DFT results

1. pristine Ru(0001), reaction Ni(dmap)2 → C10H23N2NiO2* + H* (by C-H scission; Ni(dmap)2 = bis(1-dimethylamino-2-propoxo)nickel), supercell area 1.57 nm², p_gas = 10 Pa: transition-state theory on r2SCAN+rVV10 (remark: this method missed its lab check on sticking probabilities; the adsorbed molecule has a nearly broken bond; with estimated vibrations) Arrhenius Ea of the reaction from the adsorbed state at 250 °C 0.37 eV, log₁₀ of the Arrhenius prefactor for the surface reaction starting from the adsorbed state, in s⁻¹, at 250 °C 13.0, common logarithm of the forward reaction rate coefficient (per second, from the adsorbed state) at 250 °C 9.4
2. amorphous SiO2 with 4.1 OH/nm², reaction CCTBA → Co2(CO)5(C6H10)* + CO (CCTBA = dicobalt hexacarbonyl tert-butylacetylene) at a full inhibitor layer of (dimethylamino)trimethylsilane (bound by SiMe3(NMe2) + H* → SiC3H9* + C2H7N; 2.8 per nm²), less one molecule per cell,, supercell area 1.45 nm², p_gas = 10 Pa: transition-state theory on optB88-vdW//r2SCAN+rVV10 (remark: not checked against measurements; from a constrained structure, not a true saddle; one patch of a glass that a learned potential made; the slab has a lower form; with estimated vibrations) Arrhenius Ea of the reaction from the adsorbed state at 250 °C 1.50 eV, common logarithm of the forward reaction rate coefficient (per second, from the adsorbed state) at 250 °C 0.2, log10 of the reverse rate constant in s⁻¹ at 250 °C 11.5, log10 of the reaction probability at 250 °C -8.4
3. bare amorphous HfO2, reaction Ru(tmm)(CO)3 → Ru(tmm)(CO)2* + CO (Ru(tmm)(CO)3 = tricarbonyl(trimethylenemethane)ruthenium) at a full inhibitor layer of aniline (bound by aniline → C6H6N* + H*; 1.7 per nm²), 1.19 nm² cell, gas at 10 Pa: transition-state theory on optB88-vdW//r2SCAN+rVV10 (remark: not checked against measurements; an unconfirmed saddle; one patch of a glass that a learned potential made; with estimated vibrations) Arrhenius Ea of the reaction from the adsorbed state at 250 °C 1.85 eV, common logarithm of the forward reaction rate coefficient (per second, from the adsorbed state) at 250 °C -5.2, log10 of the reverse rate constant in s⁻¹ at 250 °C 7.1, log10 of the reaction probability at 250 °C -14.9
4. pristine W(110), reaction MoO2Cl2 → MoO2Cl2* (between the inhibitors) at a full inhibitor layer of butanethiol (bound by BuSH → C4H9S* + ½ H2; 6.1 per nm²), less one molecule per cell,, supercell area 1.48 nm², p_gas = 10 Pa: transition-state theory on r2SCAN+rVV10 (remark: not checked against measurements; from a constrained structure, not a true saddle; the adsorbed precursor is ionized, so this holds only at about one per cell; the inhibitors move aside, over an unknown barrier; the reference layer relaxed to a lower form; the top may be a constrained point on the way into the layer; with estimated vibrations) Arrhenius Ea of the reaction from the adsorbed state at 400 °C 0.17 eV, log₁₀ of the Arrhenius prefactor for the surface reaction starting from the adsorbed state, in s⁻¹, at 400 °C 12.2, common logarithm of the forward reaction rate coefficient (per second, from the adsorbed state) at 400 °C 10.9